Simulation summary

[r2SCAN meta-GGA] CaPb2PtO6 (space group Cmmm): absorption cross section per unit volume of a small sphere in water from 400 to 700 nm = 13 μm²/μm³, absorption cross section per unit volume of a small sphere in water from 700 to 1350 nm = 6.7 μm²/μm³
[r2SCAN meta-GGA] LaPtGeSi2 (space group I4mm): absorption cross section per unit volume of a small sphere in water from 400 to 700 nm = 11 μm²/μm³, absorption cross section per unit volume of a small sphere in water from 700 to 1350 nm = 4.7 μm²/μm³
[r²SCAN+rVV10] La3YP4 (space group Cmmm): absorption cross section per unit volume of a small sphere in water from 400 to 700 nm = 11 μm²/μm³, absorption cross section per unit volume of a small sphere in water from 700 to 1350 nm = 4.7 μm²/μm³
[r2SCAN meta-GGA] La3Tl (space group Pm-3m): absorption cross section per unit volume of a small sphere in water from 400 to 700 nm = 19 μm²/μm³, absorption cross section per unit volume of a small sphere in water from 700 to 1350 nm = 3.9 μm²/μm³
[r2SCAN meta-GGA] CaY2Al (space group Immm): absorption cross section per unit volume of a small sphere in water from 400 to 700 nm = 20 μm²/μm³, absorption cross section per unit volume of a small sphere in water from 700 to 1350 nm = 7.2 μm²/μm³
[r2SCAN meta-GGA] CaAu2Al4Si (space group P4/nmm): absorption cross section per unit volume of a small sphere in water from 400 to 700 nm = 13 μm²/μm³, absorption cross section per unit volume of a small sphere in water from 700 to 1350 nm = 8.2 μm²/μm³
[r2SCAN meta-GGA] Y2Pd4InAl (space group P-3m1): absorption cross section per unit volume of a small sphere in water from 400 to 700 nm = 28 μm²/μm³, absorption cross section per unit volume of a small sphere in water from 700 to 1350 nm = 4.7 μm²/μm³
[r2SCAN meta-GGA] SrMgAuGa2 (space group Imm2): absorption cross section per unit volume of a small sphere in water from 400 to 700 nm = 15 μm²/μm³, absorption cross section per unit volume of a small sphere in water from 700 to 1350 nm = 6.6 μm²/μm³
[r2SCAN meta-GGA] Y2Fe2RhIr2B4 (space group Fmmm): absorption cross section per unit volume of a small sphere in water from 400 to 700 nm = 15 μm²/μm³, absorption cross section per unit volume of a small sphere in water from 700 to 1350 nm = 5.3 μm²/μm³
[r2SCAN meta-GGA] ThIr2Ge2 (space group P4/nmm): absorption cross section per unit volume of a small sphere in water from 400 to 700 nm = 13 μm²/μm³, absorption cross section per unit volume of a small sphere in water from 700 to 1350 nm = 5.7 μm²/μm³
[r2SCAN meta-GGA] TiRh2Zn (space group P4/mmm): absorption cross section per unit volume of a small sphere in water from 400 to 700 nm = 7.2 μm²/μm³, absorption cross section per unit volume of a small sphere in water from 700 to 1350 nm = 3.1 μm²/μm³
[r2SCAN meta-GGA] V5Ir (space group Cmmm): absorption cross section per unit volume of a small sphere in water from 400 to 700 nm = 9.6 μm²/μm³, absorption cross section per unit volume of a small sphere in water from 700 to 1350 nm = 3.4 μm²/μm³